First-principles data

the HI* + Cl* -> HCl* + I* step on the Ru(0001) slab was studied in harmonic transition-state theory on rev-vdW-DF2 (remark: this method missed its lab check on barriers; a lower minimum lies just before the saddle), where its log10 of the forward rate constant in s⁻¹ at 200 °C, per site at unit coverages equals 12.5, its log10 of the forward rate constant in s⁻¹ at 300 °C, per site at unit coverages equals 12.5 and its log10 of the forward rate constant in s⁻¹ at 400 °C, per site at unit coverages equals 12.5.
CH3C(O)CHC(CH2)O* → CH2C(O)CHC(CH2)O* + H* on Mo(321) was studied in harmonic transition-state theory on rev-vdW-DF2 (remark: this method missed its lab check on barriers), where its log10 of the rate constant of the forward reaction in s⁻¹ at 200 °C equals 7.9, its log10 of the rate constant of the forward reaction in s⁻¹ at 300 °C equals 8.8, its log10 of the rate constant of the forward reaction in s⁻¹ at 400 °C equals 9.3 and its log10 k_b (s⁻¹ per site, unit coverages) at 300 °C equals 4.7.